Calculated properties

crystal  space group  functional  energy of mixing from BiInS3 and BiInTe3 in the R3m structure [meV/atom]
In2Bi2Te3S3  Pm  DFT-LDA  41.24